| Crystal | Symmetry | Method | Result |
|---|---|---|---|
| TaCrSi | P-62m | r2SCAN | interband ε2 (3 eV) 22; interband ε2 (5 eV) 9.7 |
| SrSn2As2 | R-3m | r2SCAN+rVV10 | interband ε2 (0.5 eV) 3.4; interband ε2 (0.75 eV) 5.6; interband ε2 (1 eV) 8.3; interband ε2 (1.25 eV) 13; interband ε2 (1.5 eV) 15; interband ε2 (2 eV) 14 |